Computed values

Within HSE06 on r2SCAN geometries, a Zn atom (bonded to 3 O and 1 H; to 4 O without the defect; 1.67 Å from the defect) at an O vacancy holding two H (charge 0; as two H on metals; the missing O was bonded to 4 Zn; nearest metals Zn at 1.9 Å, Zn at 1.9 Å, Zn at 2.3 Å, Zn at 2.4 Å and Zn at 3.1 Å) in amorphous oxide of In and Zn in the atomic ratio 1:5 (remark: such values missed their lab check; a learned potential made the glass) is found to have a ⁶⁷Zn quadrupolar coupling constant C_Q of 24.1 MHz.
Within LAK on r2SCAN geometries, a Zn atom (bonded to 4 O; 3.55 Å from the defect) at an O vacancy holding two H (charge +2; as one H on metal and a hydroxyl; the missing O was bonded to 1 Ga and 3 Zn; nearest metals Zn at 1.7 Å, Zn at 2.0 Å, Zn at 2.9 Å, Ga at 3.0 Å and Zn at 3.1 Å) in amorphous oxide of Ga and Zn in the atomic ratio 1:2 (remark: such values missed their lab check; a learned potential made the glass; includes a lasting rearrangement of the glass) is found to have a ⁶⁷Zn quadrupolar coupling constant C_Q of -42.3 MHz.
A Zn atom (bonded to 3 O; to 4 O without the defect; 2.32 Å from the defect) at interstitial H (charge -1; as a hydroxyl; nearest metals Zn at 2.3 Å, Zn at 2.3 Å, Zn at 2.6 Å, Zn at 2.7 Å and In at 2.8 Å) in a-In–Ga–Zn–O with cation ratio In:Ga:Zn = 1:3:6 was studied in LAK on r2SCAN geometries (remark: such values missed their lab check; a learned potential made the glass; metals trap two of the electrons, and in HSE06 such forms are almost never as stable as charge +1), where its ⁶⁷Zn quadrupolar coupling constant C_Q equals -14.4 MHz.
A Zn atom (bonded to 5 O; 2.88 Å from the defect) at interstitial H (charge +1; as a hydroxyl; nearest metals Zn at 2.3 Å, In at 2.6 Å, Ga at 2.8 Å, Zn at 2.9 Å and Ga at 2.9 Å) in a-In–Ga–Zn–O with cation ratio In:Ga:Zn = 1:3:2 was studied in DFT (r2SCAN) (remark: such values missed their lab check; a learned potential made the glass; includes a lasting rearrangement of the glass), where its ⁶⁷Zn quadrupolar coupling constant C_Q equals -26.8 MHz and its EFG tensor asymmetry equals 0.49.
A Zn atom (bonded to 3 O; to 4 O without the defect; 1.79 Å from the defect) at an O vacancy (charge +2; the missing O was bonded to 1 Ga and 2 Zn; nearest metals Zn at 1.8 Å, Zn at 1.8 Å, Ga at 2.9 Å, Zn at 3.1 Å and Zn at 3.5 Å) in amorphous oxide of Ga and Zn in the atomic ratio 1:5 was studied in HSE06 on r2SCAN geometries (remark: such values missed their lab check; a learned potential made the glass), where its ⁶⁷Zn quadrupolar coupling constant C_Q equals 58.0 MHz.
Within DFT (r2SCAN), a Zn atom (bonded to 4 O; 3.52 Å from the defect) at interstitial H (charge -1; as H on metal; nearest metals In at 1.8 Å, Zn at 2.1 Å, Ga at 2.7 Å, Zn at 3.1 Å and Ga at 3.5 Å) in a-In–Ga–Zn–O with cation ratio In:Ga:Zn = 3:2:1 (remark: such values missed their lab check; a learned potential made the glass; usually not the lowest form at this charge) is found to have a ⁶⁷Zn quadrupolar coupling constant C_Q of 23.5 MHz and an EFG tensor asymmetry of 0.35.
Within LAK on r2SCAN geometries, a Zn atom (bonded to 4 O; 3.36 Å from the defect) at interstitial H (charge -1; as H on metal; nearest metals Ga at 1.6 Å, Zn at 1.8 Å, Ga at 3.0 Å, Ga at 3.1 Å and Ga at 3.2 Å) in amorphous Ga-Zn oxide (Ga:Zn = 2:1) (remark: such values missed their lab check; a learned potential made the glass; usually not the lowest form at this charge; includes a lasting rearrangement of the glass) is found to have a ⁶⁷Zn quadrupolar coupling constant C_Q of 19.6 MHz.
A Zn atom (bonded to 4 O; to 5 O without the defect; 3.26 Å from the defect) at interstitial H (charge +1; as a hydroxyl; nearest metals Zn at 2.3 Å, Zn at 2.5 Å, Zn at 2.5 Å, In at 2.6 Å and Zn at 2.7 Å) in amorphous In-Zn oxide (In:Zn = 1:2) was studied in LAK on r2SCAN geometries (remark: such values missed their lab check; a learned potential made the glass), where its ⁶⁷Zn quadrupolar coupling constant C_Q equals 22.7 MHz.
A Zn atom (bonded to 4 O; 3.05 Å from the defect) at an O vacancy (charge +2; the missing O was bonded to 3 In; nearest metals In at 2.4 Å, In at 2.5 Å, In at 3.0 Å, Zn at 3.1 Å and In at 3.2 Å) in a-In–Ga–Zn–O with cation ratio In:Ga:Zn = 3:1:1 was studied in LAK on r2SCAN geometries (remark: such values missed their lab check; a learned potential made the glass), where its ⁶⁷Zn quadrupolar coupling constant C_Q equals -27.3 MHz.
Within LAK on r2SCAN geometries, a Zn atom (bonded to 4 O at 1.85 to 1.99 Å) in amorphous oxide of In and Zn in the atomic ratio 1:1 (pristine structure from quench run 5) (remark: such values missed their lab check; a learned potential made the glass) is found to have a ⁶⁷Zn quadrupolar coupling constant C_Q of -23.0 MHz.
Within LAK on r2SCAN geometries, a Zn atom (bonded to 4 O; 2.95 Å from the defect) at interstitial H (charge -1; as a hydroxyl; nearest metals Zn at 2.5 Å, In at 2.5 Å, Zn at 2.6 Å, In at 2.7 Å and Zn at 2.7 Å) in amorphous oxide of In and Zn in the atomic ratio 1:3 (remark: such values missed their lab check; a learned potential made the glass; it may ionize in a larger cell; metals trap two of the electrons, and in HSE06 such forms are almost never as stable as charge +1) is found to have a ⁶⁷Zn quadrupolar coupling constant C_Q of 28.0 MHz.
A Zn atom (bonded to 3 O; to 4 O without the defect; 2.60 Å from the defect) at interstitial H (charge +1; as a hydroxyl; nearest metals In at 2.5 Å, Zn at 2.6 Å, In at 2.6 Å, Zn at 2.7 Å and Zn at 2.8 Å) in amorphous In-Ga-Zn oxide (In:Ga:Zn = 2:1:3) was studied in LAK on r2SCAN geometries (remark: such values missed their lab check; a learned potential made the glass), where its ⁶⁷Zn quadrupolar coupling constant C_Q equals 49.6 MHz.
A Zn atom (bonded to 4 O; 3.43 Å from the defect) at an O vacancy (charge +2; the missing O was bonded to 1 In and 2 Ga; nearest metals Ga at 2.4 Å, In at 2.5 Å, Ga at 3.4 Å, In at 3.4 Å and Ga at 3.4 Å) in a-In–Ga–Zn–O with cation ratio In:Ga:Zn = 2:3:1 was studied in DFT (r2SCAN) (remark: such values missed their lab check; a learned potential made the glass; includes a lasting rearrangement of the glass), where its ⁶⁷Zn quadrupolar coupling constant C_Q equals 15.5 MHz and its EFG tensor asymmetry equals 0.20.
Within LAK on r2SCAN geometries, a Zn atom (bonded to 4 O; 3.68 Å from the defect) at interstitial H (charge +1; as a hydroxyl; nearest metals Ga at 2.5 Å, In at 2.6 Å, In at 2.7 Å, Ga at 2.9 Å and Zn at 3.0 Å) in amorphous In-Ga-Zn oxide (In:Ga:Zn = 1:1:2) (remark: such values missed their lab check; a learned potential made the glass) is found to have a ⁶⁷Zn quadrupolar coupling constant C_Q of -28.4 MHz.
Within HSE06 on r2SCAN geometries, a Zn atom (bonded to 4 O; 3.24 Å from the defect) at an O vacancy holding one H (charge +1; as H on metal; the missing O was bonded to 3 Ga; nearest metals Ga at 1.9 Å, Ga at 2.4 Å, Ga at 2.8 Å, Zn at 2.9 Å and Zn at 3.4 Å) in amorphous Ga-Zn oxide (Ga:Zn = 1:1) (remark: such values missed their lab check; a learned potential made the glass) is found to have a ⁶⁷Zn quadrupolar coupling constant C_Q of 29.4 MHz.
A Zn atom (bonded to 4 O; 3.55 Å from the defect) at an O vacancy holding two H (charge +2; as one H on metal and a hydroxyl; the missing O was bonded to 3 In and 1 Zn; nearest metals Zn at 1.9 Å, In at 2.1 Å, In at 2.2 Å, Ga at 3.7 Å and In at 3.8 Å) in amorphous In-Ga-Zn oxide (In:Ga:Zn = 2:1:2) was studied in LAK on r2SCAN geometries (remark: such values missed their lab check; a learned potential made the glass; the sign means little, as η is near 1), where its ⁶⁷Zn quadrupolar coupling constant C_Q equals 19.1 MHz.
A Zn atom (bonded to 5 O; to 4 O without the defect; 2.47 Å from the defect) at interstitial H (charge -1; as a hydroxyl; nearest metals Zn at 2.5 Å, Ga at 2.5 Å, Zn at 2.6 Å, Ga at 2.8 Å and Ga at 3.0 Å) in amorphous oxide of Ga and Zn in the atomic ratio 5:1 was studied in DFT (r2SCAN) (remark: such values missed their lab check; a learned potential made the glass; metals trap two of the electrons), where its ⁶⁷Zn quadrupolar coupling constant C_Q equals 20.1 MHz and its EFG tensor asymmetry equals 0.62.
Within LAK on r2SCAN geometries, a Zn atom (bonded to 4 O; 3.71 Å from the defect) at interstitial H (charge -1; as H on metal; nearest metals Ga at 1.6 Å, Ga at 1.6 Å, Ga at 2.5 Å, Ga at 3.1 Å and Ga at 3.3 Å) in a-In–Ga–Zn–O with cation ratio In:Ga:Zn = 1:4:1 (remark: such values missed their lab check; a learned potential made the glass; usually not the lowest form at this charge; includes a lasting rearrangement of the glass) is found to have a ⁶⁷Zn quadrupolar coupling constant C_Q of -24.3 MHz.
A Zn atom (bonded to 4 O; 3.98 Å from the defect) at an O vacancy holding one H (charge +1; as H on metal; the missing O was bonded to 3 In and 1 Zn; nearest metals Zn at 2.0 Å, In at 2.3 Å, In at 2.4 Å, In at 2.8 Å and In at 2.8 Å) in a-In–Ga–Zn–O with cation ratio In:Ga:Zn = 5:1:6 was studied in DFT (r2SCAN) (remark: such values missed their lab check; a learned potential made the glass), where its ⁶⁷Zn quadrupolar coupling constant C_Q equals -12.7 MHz and its EFG tensor asymmetry equals 0.33.
A Zn atom (bonded to 4 O; 3.02 Å from the defect) at an O vacancy holding two H (charge 0; as two H on metals; the missing O was bonded to 1 In, 1 Ga and 1 Zn; nearest metals Ga at 1.7 Å, Zn at 2.0 Å, In at 2.6 Å, Zn at 3.0 Å and In at 3.6 Å) in low-density a-InGaZnO4 (ρ = 5.24 g/cm³) was studied in LAK on r2SCAN geometries (remark: such values missed their lab check; a learned potential made the glass; includes a lasting rearrangement of the glass), where its ⁶⁷Zn quadrupolar coupling constant C_Q equals 27.2 MHz.
A Zn atom (bonded to 4 O; 3.71 Å from the defect) at an O vacancy (charge 0; the missing O was bonded to 4 Zn; nearest metals Zn at 1.6 Å, Zn at 1.7 Å, Zn at 1.8 Å, Zn at 1.8 Å and Ga at 3.5 Å) in a-In–Ga–Zn–O with cation ratio In:Ga:Zn = 1:1:4 was studied in DFT (r2SCAN) (remark: such values missed their lab check; a learned potential made the glass), where its ⁶⁷Zn quadrupolar coupling constant C_Q equals -19.0 MHz and its EFG tensor asymmetry equals 0.88.
A Zn atom (bonded to 4 O at 1.97 to 2.04 Å) in amorphous oxide of In and Zn in the atomic ratio 5:1 (pristine structure from quench run 3) was studied in r2SCAN with semicore states (remark: such values missed their lab check; a learned potential made the glass), where its ⁶⁷Zn quadrupolar coupling constant C_Q equals 17.1 MHz.
A Zn atom (bonded to 4 O; 2.73 Å from the defect) at an O vacancy (charge +2; the missing O was bonded to 2 In and 1 Zn; nearest metals Zn at 1.5 Å, In at 2.1 Å, Zn at 2.7 Å, In at 2.9 Å and Zn at 3.1 Å) in amorphous oxide of In and Zn in the atomic ratio 2:1 was studied in HSE06 on r2SCAN geometries (remark: such values missed their lab check; a learned potential made the glass), where its ⁶⁷Zn quadrupolar coupling constant C_Q equals -14.7 MHz.
A Zn atom (bonded to 4 O; 3.94 Å from the defect) at an O vacancy (charge 0; the missing O was bonded to 2 In and 1 Ga; nearest metals Ga at 1.6 Å, In at 1.8 Å, In at 2.5 Å, In at 3.3 Å and In at 3.5 Å) in a-In–Ga–Zn–O with cation ratio In:Ga:Zn = 4:1:1 was studied in LAK on r2SCAN geometries (remark: such values missed their lab check; a learned potential made the glass), where its ⁶⁷Zn quadrupolar coupling constant C_Q equals 8.8 MHz.